First-principles data

We ran CCSD(T)//ωB97X-D3(BJ) on the gas-phase dissociation BiMe3 → BiMe2 + CH3 (remark: not checked against measurements) and found that its bond dissociation energy at 0 K is 2.14 eV. When the SiH₂F₂ + H₂O reaction yielding SiHF₂(OH) + H₂ in water (solutes in molecular (undissociated) form, 1 M in pure water, implicit solvation only) is calculated with ωB97M-V/C-PCM//B3LYP-D4 (remark: checked against only a few measurements), the ΔG at 25 °C is -104.1 kJ/mol. When an O atom (neighbours In at 2.09 Å (which has 5 O), In at 2.15 Å (6 O), In at 2.36 Å (5 O), In at 2.41 Å (5 O); 3.05 Å from the defect) at an O vacancy (charge +1; the missing O was bonded to 2 In and 2 Zn; nearest metals In at 2.0 Å, Zn at 2.0 Å, In at 2.5 Å, Zn at 2.7 Å and Zn at 3.1 Å) in amorphous phase of In-Ga-Zn-O with 5:1:6 cation stoichiometry is calculated with LAK on r2SCAN geometries (remark: not checked against measurements; a learned potential made the glass; it may ionize in a larger cell; this form is never the stable one in HSE06), the oxygen-17 isotropic hyperfine coupling (HFC) is -92.0 MHz, the smallest-magnitude principal component of the oxygen-17 hyperfine interaction is -85.0 MHz, the oxygen-17 principal hyperfine parameter A of intermediate magnitude is -86.0 MHz and the ¹⁷O hyperfine coupling Azz (largest-magnitude principal value) is -105 MHz. We ran harmonic transition-state theory on rev-vdW-DF2 on NH₂* decomposition into NH* and H* on ruthenium (0001) precovered with 9.8 NH nm⁻² (slab cell with a surface area of 1.02 nm²) (remark: this method missed its lab check on clean surfaces' barriers; the layer rearranges into a higher form than its reference, and a lower one may exist; the barrier may be too high, as the path starts above the reactants' lowest state) and found that its log10 of the rate constant of the forward reaction in s⁻¹ at 200 °C is 2.8, its log10 of the rate constant of the forward reaction in s⁻¹ at 300 °C is 4.6 and its log10 of the rate constant of the forward reaction in s⁻¹ at 400 °C is 5.9. We ran HSE06 on r2SCAN+rVV10 geometries on wurtzite AlN containing 33.3 at.% scandium relative to total cations (no applied stress, one quasirandom Al₃₂Sc₁₆N₄₈ supercell, single-domain homogeneous reversal by way of the h-BN-type structure) (remark: not checked against measurements) and found that its energy barrier for polarization reversal is 80.3 meV per formula unit. When indium on the barium site (InBa) in tetragonal perovskite BaO₃Ti is calculated with r2SCAN (remark: the perfect host is probably unstable at 0 K), the N_unpaired (q = +1) is 0.0, the N_unpaired (q = 0) is 1, the N_unpaired (q = -1) is 0.0 and the In site-projected magnetic moment inside the PAW augmentation sphere, defect charge 0 is 0.44 Bohr magnetons. When a Ga atom (bonded to 4 O; 2.70 Å from the defect) at interstitial H (charge -1; as a hydroxyl; nearest metals Zn at 2.5 Å, Zn at 2.5 Å, Ga at 2.7 Å, In at 2.9 Å and Ga at 3.0 Å) in amorphous InGaZnO4 is calculated with LAK on r2SCAN geometries (remark: such values missed their lab check; a learned potential made the glass; it may ionize in a larger cell; metals trap two of the electrons, and in HSE06 such forms are almost never as stable as charge +1), the ⁷¹Ga quadrupole coupling C_Q (eQV_zz/h) is 10.5 MHz. When the reaction Ru(EtCp)2 → C14H17Ru* + H* (by C-H scission, and then H2O leaves to the gas, taking the surface's OH with it; Ru(EtCp)2 = bis(ethylcyclopentadienyl)ruthenium) on wurtzite CoO(0001) with 5.7 bridging OH per nm² (a model of cobalt's native oxide) (1.40 nm² cell) is calculated with optB88-vdW//r2SCAN+rVV10 (remark: r2SCAN+rVV10 missed its lab check on barriers; an approximate top, which may be no true saddle; other bonds change too; this method nearly closes the oxide's gap), the activation energy from the adsorbed state is 0.90 eV and the ΔE‡ relative to the separated reactants is -0.21 eV. We ran PBEsol ΔSCF on r2SCAN+rVV10 geometries on a C atom (bonded to 3 H and C; C-C 1.52 Å; one of 2 alike) of intact adsorbed GaEt3 on Mo(110) with half a monolayer of O adsorbed at three-fold hollows in a (2×1) pattern (areal coverage of 0.89 per square nanometer) (remark: not checked against measurements; at best metastable, as a reacted form is lower) and found that its ΔBE (C 1s, adsorbate-free surface WF added) vs. C bonded to 3 H and C in TEGa gas is -1.43 eV. When an O atom (bonded to 3 Ga; 3.55 Å from the defect) (the lower in shift of 2 such) at interstitial H (charge +1; as a hydroxyl; nearest metals Ga at 2.4 Å, Ga at 2.5 Å, Ga at 2.6 Å, Ga at 2.6 Å and Ga at 2.7 Å) in amorphous Ga₂O₃ is calculated with r2SCAN (remark: not checked against measurements; a learned potential made the glass; without the cell's charged background, about 0.2 eV higher per unit of positive charge; with the core hole its sign may differ), the O 1s binding energy shift in the initial-state approximation, relative to the O mean in the pristine film is -0.07 eV and the O 1s binding energy shift in the initial-state approximation, relative to the same atom without the defect is 0.22 eV. We ran PBE0-D3(BJ)/SMD//B3LYP-D4 on the aqueous cleavage of the Si-H bond of Si(SiH3)3-H (a cluster model of silicon) by water (3 further explicit waters, in pure water, associative path) (remark: this method missed its lab check; the change with temperature is unreliable) and found that its lg(k/s⁻¹) per bond from Eyring theory in pure H2O at 80 °C is -7.9 and its lg(k/s⁻¹) per bond from Eyring theory in pure H2O at 160 °C is -5.6. We ran scalar-relativistic r2SCAN on a pair of neutral B and Mn atoms in vacuum (lowest-energy electronic state found) and found that its highest occupied molecular orbital energy at a separation of 0.8 Å is -3.45 eV, its highest occupied molecular orbital energy at a separation of 0.9 Å is -3.47 eV, its highest occupied molecular orbital energy at a separation of 1 Å is -3.77 eV, its highest occupied molecular orbital energy at a separation of 1.1 Å is -4.14 eV, its highest occupied molecular orbital energy at a separation of 1.2 Å is -4.29 eV and its highest occupied molecular orbital energy at a separation of 1.3 Å is -4.33 eV. When an O atom (of a hydroxyl; neighbours Zn at 2.01 Å (which has 4 O), Zn at 2.26 Å (5 O), In at 2.32 Å (6 O); H at 0.970 Å; 0.97 Å from the defect) at interstitial H (charge -1; as a hydroxyl; nearest metals Zn at 2.3 Å, Zn at 2.5 Å, Zn at 2.7 Å, In at 2.7 Å and In at 2.8 Å) in amorphous phase of In-Ga-Zn-O with 4:2:3 cation stoichiometry is calculated with r2SCAN (remark: not checked against measurements; a learned potential made the glass; it may ionize in a larger cell; metals trap two of the electrons, and in HSE06 such forms are almost never as stable as charge +1; without the cell's charged background, about 0.2 eV higher per unit of positive charge; with the core hole its sign may differ), the O 1s binding energy shift in the initial-state approximation, relative to the O mean in the pristine film is 1.10 eV and the O 1s binding energy shift in the initial-state approximation, relative to the same atom without the defect is 1.68 eV. When SiF₃N(CH₃)₂(a) → SiF₂N(CH₃)₂(a) + F(a) on the Si-terminated (111) face of TiSi₂, Strukturbericht C54 is calculated with rev-vdW-DF2 (remark: not checked against measurements), the reaction energy with each species adsorbed separately is -0.39 eV. We ran r2SCAN+rVV10 on CF₄ on clean Cu(111) (molecular adsorption, coverage 1.14 nm⁻²) and found that its shortest nonbonded distance from F of the adsorbed species to Cu of the substrate surface is 3.17 Å and its largest change in C-F bond length on adsorption is -0.002 Å. When an O atom (bonded to 2 In and 1 Ga; 3.98 Å from the defect) at an O vacancy holding one H (charge -1; as H on metal; the missing O was bonded to 3 In and 1 Ga; nearest metals Ga at 1.4 Å, In at 2.0 Å, In at 2.5 Å, In at 3.6 Å and Ga at 3.9 Å) in amorphous phase of In-Ga-Zn-O with 3:1:1 cation stoichiometry is calculated with r2SCAN (remark: such values missed their lab check; a learned potential made the glass; metals trap two of the electrons, and in HSE06 such forms are almost never as stable as charge +1), the C_Q(¹⁷O) is -2.97 MHz and the quadrupole asymmetry parameter η is 0.67. We ran rev-vdW-DF2 on an ordered monolayer of the carboxylic acid C13H10O2 (R-COOH → RCOO* + ½ H2, R = biphenyl-4-yl) on clean W(110) single-crystal surface (Γ = 4.72 molecules nm⁻², 2/cell) and found that its average number of molecule–surface bonds is 2 per molecule and its average O–W bond length (molecule–surface) is 2.09 Å. We ran B3LYP-D4/C-PCM on the second intermediate in the aqueous cleavage of the Sn-O bond of Sn(OH)3-OSi(OH)3 (a cluster model of a silicate of Sn) by F⁻ (3 further explicit waters, etchant at 1 mol/L, a path on which the metal first binds the new group; at this point: with the bond whole and a new group other than water on the metal) and found that its r(Sn–O_leaving) is 2.325 Å, its d(Sn–F) of the new bond is 2.028 Å and its entering group–reaction centre–leaving group bond angle is 179 deg. When the Σ3 (110) twist grain boundary in bcc Nb is calculated with r2SCAN (remark: not checked against measurements), the ideal work of separation is 4.19 J m-2. We ran r2SCAN-D4//ωB97X-D3(BJ) on the gas-phase dissociative ionization e⁻ + SiH2Me → SiH2 + CH3⁺ + 2 e⁻ (remark: not checked against measurements) and found that its thermodynamic energy threshold E_thr at 0 K is 13.07 eV. We ran ωB97X-D3(BJ) on gaseous LaMe2(OH)⁻ (doublet, anion of: hydroxodimethyllanthanum) and found that its distance from central La to ligand C is 2.562 Å, its La–O distance is 2.206 Å, its C–La–C interatomic angle is 105 deg and its C-La-O bond angle is 107 deg. When an O atom (neighbours Zn at 1.96 Å (which has 4 O), Zn at 2.05 Å (4 O), In at 2.07 Å (5 O), Zn at 2.36 Å (5 O), Zn at 2.44 Å (5 O)) in a-In-Zn-O (cation ratio In:Zn = 1:3) (no defects, quench #2, broadening = 1 eV, energy calibrated to expt. ZnO peak) is calculated with r2SCAN with a full core hole (remark: such values missed their lab check; a learned potential made the glass), the O K-edge absorption threshold (taken at a cross-section of 0.25 Mb) is 531.63 eV, the intensity-weighted mean energy of the O K-edge absorption (528–548 eV) is 538.35 eV, the photon energy of the 1st of 2 absorption maxima at the oxygen K edge is 533.6 eV and the O K-edge absorption peak energy (2nd of 2 peaks) is 544.9 eV. We ran PBEsol on SrTiO₃ crystallized in a perovskite lattice ((001) film clamped to the lattice of BaSnO3, space group Ima2, pseudocubic axes a ≤ b) (remark: not checked against measurements; the cell is polar, so this may be a frozen ferroelectric's response; omits the quantum motion that keeps real SrTiO3 non-polar) and found that its ionic dipole moment per unit volume from formal charges is 45.8 μC/cm². We ran rev-vdW-DF2 on an antiparallel bilayer of HfSe2 sliding from AbC AcB to AbC BaC stacking (at -4% biaxial strain, sites lettered from the bottom, anions in capitals) (remark: not checked against measurements; rough, as the gap is nearly or fully closed; sensitive to the choice of valence shells) and found that its interlayer binding energy Eb is 20.66 meV/Å^2, its potential energy barrier for sliding one layer over the other is 12.04 meV per unit cell, its areal sliding energy barrier is 1.082 meV/Å^2 and its ideal interlayer shear strength is 261 MPa. We ran r2SCAN-D4//ωB97X-D3(BJ) on the gas-phase dissociation SiEt(OMe) → SiEt + OCH3 (remark: not checked against measurements) and found that its bond dissociation energy at 0 K is 4.44 eV. We ran r2SCAN on Hf₀.₅Zr₀.₅O₂ (polar orthorhombic Pca2₁) doped with Al on 18.8% of the cation sublattice and charge-balanced by vacancies on 4.69% of O sites (fully relaxed (zero stress), one Hf₁₃Zr₁₃Al₆O₆₁ SQS realization, single ferroelectric domain, Voigt axes 1 ∥ long lattice vector and 3 ∥ P counted from fluorite) (remark: not checked against measurements) and found that its piezoelectric coefficient e33 is -1.57 C/m², its piezoelectric coefficient e31 is -1.18 C/m², its piezoelectric coefficient e32 is -1.13 C/m², its piezoelectric coefficient e15 is -0.07 C/m² and its piezoelectric coefficient e24 is 0.47 C/m². We ran r2SCAN + T-matrix and Boltzmann transport on hydrogen in an interstitial position (Hᵢ) in AlAs (q = -1, without phonon-carrier scattering) (remark: this method missed its lab check on dopants that give free carriers; the defect's scattering is probably a little low) and found that its lattice thermal conductivity at 300 K for a defect concentration of 1 × 10¹⁷ cm⁻³ is 100 W/(m·K), its κph (T = 300 K, n_def = 1 × 10¹⁸ cm⁻³) is 98.3 W/(m·K), its κL at 300 K with 1 × 10¹⁹ defects/cm³ is 83.3 W/(m·K), its lattice contribution to the thermal conductivity at 300 K with 1 × 10²⁰ defects per cm³ is 44.5 W/(m·K) and its lattice thermal conductivity κL (300 K, 1e21 defects/cm³) is 17.8 W/(m·K). When a full inhibitor layer of CF3COOH (bound by CF3COOH + OH* → C2O2F3* + H2O) on a-SiO₂ slab with 4.1 surface OH per nm² (A = 1.45 nm², θ = 3.4 molecules nm⁻²) is calculated with r2SCAN+rVV10 (remark: one patch of a glass that a learned potential made; the slab has a lower form), the energy of the highest occupied electronic state of the slab with respect to the vacuum level is -8.24 eV and the slab CBM vs. vacuum is -3.26 eV. When Me-amd adsorbed on Al-terminated RuAl(100) (Me-amd: N,N'-dimethylacetamidinate) is calculated with rev-vdW-DF2 (remark: this method missed its lab check), the formation energy w.r.t. CH₄(g) + NH₃(g) + H₂(g) is 2.09 eV. We ran r2SCAN+rVV10 on the band of the free N-H stretch of weakly hydrogen-bonded NH2 bonded to Si (one mode per cell) at the reacting site after the step N-HfCl3* + NH3 → N-HfCl2(NH2)* + HCl (earlier: HfCl4 binds at N-H and loses Cl as HCl) on β-Si3N4(0001) with 6.0 NH2 and 6.0 NH per nm² (1.5 nm² cell) (remark: such values missed their lab check in r2SCAN+rVV10; the product may have lower forms; rough for a hydrogen-bonded group) and found that its Morse-estimated fundamental ν01 is 3391 1/cm. When an O atom (bonded to H and C, and to Al of the surface) of intact adsorbed HCOOH on clean NiAl(110) (areal coverage of 1.08 per square nanometer) is calculated with RPBE ΔSCF on r2SCAN+rVV10 geometries (remark: not checked against measurements), the O 1s BE shift (adsorbate-free surface WF added, ref. O bound to H and C in HCOOH gas) is -3.31 eV. We ran r2SCAN on an α-In₂Se₃-type In₂S₃ monolayer (in a form with sixfold metals and the middle anion moved towards a lower metal, on the polar form's lattice) (remark: not checked against measurements) and found that its relative energy (polar phase set to zero) is 19.28 meV per 5-atom cell.